First-principles data

[one-shot HSE06 on r2SCAN+rVV10 orbitals and geometries] a free-standing (101) film of 5 cation layers cut from tetragonal (P42/nmc) ZrO2, indexed on a 3.6 × 3.6 × 5.2 Å cell, with 3 HCl taken up on each face per 45 Å² cell (remark: not checked against measurements): surface energy per unit area (mean of both faces, relative to the crystal and free HCl at 0 K) = -0.14 J/m2, formation energy relative to monoclinic P21/c bulk and gas-phase HCl at 0 K = 55.6 meV per cation, relative energy of the parent bulk polymorph, referenced to bulk monoclinic P21/c = 96.6 meV per cation, mean HCl uptake energy per molecule, relative to the adsorbate-free film (negative if downhill) = -1.234 eV
[r2SCAN+rVV10] bare TiN(100), reaction [C5H7O2]* + Ru(EtCp)(dmpd) → dmpd* + [C5H7O2]Ru(EtCp)* (Ru(EtCp)(dmpd) = (2,4-dimethylpentadienyl)(ethylcyclopentadienyl)ruthenium) at a full inhibitor layer of acetylacetone (enol) (bound by Hacac → C5H7O2* + ½ H2; 3.4 per nm²), less one molecule per cell,, 1.78 nm² cell (remark: not checked against measurements; a structure isn't fully relaxed; from a constrained structure, not a true saddle; its electronic state is in doubt): surface reaction barrier starting from the adsorbed state = 5.37 eV
[DFT-r2SCAN] w-Al₀.₆₇Sc₀.₃₃N:In with In at 16.7% of cation sites, zero external stress, random alloy modelled by one Al₂₄Sc₁₆In₈N₄₈ SQS, no domain walls (remark: the same calculation in r2SCAN+rVV10 missed its lab check): piezoelectric tensor component d33 = 18.7 pm/V, piezoelectric tensor component d31 = -7.1 pm/V, piezoelectric tensor component d15 = -3.0 pm/V, d33,f (clamped film, along c) = 10.33 pm/V
[RPA@PBEsol//r2SCAN+rVV10] SiMe3(NMe2) adsorbed on α-cristobalite SiO2(101) with 4.9 F per nm², coverage 0.61 per nm², intact (remark: not checked against measurements): adsorption energy E_ads (negative = exothermic) = -0.32 eV